When an O atom (in C4H9O; bonded to C, and to 3 Ru of the surface) of reacted butanal (turned into C4H9O (with H from the slab, on Ru)) on Ru(0001), with a full layer of H in fcc hollows (coverage 0.99 per nm²) is calculated with r2SCAN on r2SCAN+rVV10 geometries (remark: other products may be lower), the Q<sub>Bader</sub> of O (ground state) is -1.04 e, the Bader atomic charge q(O) in the core-hole final state, hole charge counted is -0.70 e and the adsorbate Bader electron gain in the core-hole state (overstates charge transfer) is 0.57.

We ran r2SCAN on r2SCAN+rVV10 geometries on a surface O atom (bonded to Zn and Ga, and to Si of the adsorbate; 0.4 Å below the adsorbate-free surface's top heavy atom) beside reacted SiHCl3 (split into Cl2HSi (on O) and Cl (on Ga)) on amorphous InGaZnO<sub>4</sub> bearing 6.9 OH groups per square nanometer (coverage 0.86 per nm²) (remark: one small patch, and a learned potential made the glass; the surface is metastable, as it has a lower form; other products may be lower) and found that its Q<sub>Bader</sub> of O (ground state) is -1.48 e and its Bader atomic charge q(O) in the core-hole final state, hole charge counted is -0.88 e.

When C on Si's site next to interstitial H in α-quartz SiO2 (P3221) (charge +1, atom: O with 1 H at 0.97 Å and 1 Si at 1.63 Å, 1.0 Å from the defect) is calculated with DFT (r2SCAN), the QTAIM atomic charge of O in the ground state is -1.47 e and the Δq<sub>Bader</sub>(O) relative to the pristine bulk is 0.15 e.

When a S–vacancy defect pair (S<sub>O</sub>–V<sub>O</sub>) in ZnO (zinc monoxide) (charge +2, atom: O with 4 Zn at 1.90 to 2.07 Å, 3.2 Å from the defect) is calculated with DFT (r2SCAN), the QTAIM atomic charge of O in the ground state is -1.27 e and the Δq<sub>Bader</sub>(O) relative to the pristine bulk is 0.00 e.